Computed values

* m-hafnium(IV) oxide, Si substituting for Hf, charge +1, spin 1/2, about C1 symmetry, nucleus: Hf with 7 O at 2.02 to 2.39 Å, 2.07 Å from the atom with the most spin: HSE06 (remark: the isotropic part lacks core polarization) ¹⁷⁷Hf A-tensor eigenvalue of smallest magnitude -21.6 MHz, ¹⁷⁷Hf A-tensor eigenvalue of intermediate magnitude -22.5 MHz, largest-magnitude principal value of the ¹⁷⁷Hf hyperfine tensor -25.0 MHz